Simulation summary

- β-Si3N4 (P6_3/m), nitrogen interstitial, -1 charge state, on the nitrogen site with 3 silicon neighbors between 1.73 and 1.74 Å: r2SCAN atoms-in-molecules (AIM) charge of one nitrogen atom 0.0 Å from the defect's center -1.57 e, atoms-in-molecules (AIM) charge of one nitrogen atom 1.5 Å from the defect's center -1.57 e, atoms-in-molecules (AIM) charge of one silicon atom 1.7 Å from the defect's center 3.08 e, atoms-in-molecules (AIM) charge of one silicon atom 1.8 Å from the defect's center 3.12 e, atoms-in-molecules (AIM) charge of one silicon atom 2.2 Å from the defect's center 3.08 e, atoms-in-molecules (AIM) charge of one nitrogen atom 2.3 Å from the defect's center -2.30 e
- amorphous SiO2 with 4.1 OH groups/nm², N atom (in a molecule with no bond to the surface; bonded to 3 C; accepting an H bond from O) of intact adsorbed NMe3, coverage = 0.69/nm2: r²SCAN on r²SCAN+rVV10 geometries (remark: one small patch, and a learned potential made the glass; the surface is metastable, as it has a lower form; at best metastable, as a reacted form is lower) ground-state q_Bader(N) -1.16 e, Bader charge of N with the core hole (hole charge included) -1.15 e, adsorbate's uptake of Bader electrons in response to core ionisation (overstates the charge transfer) 0.12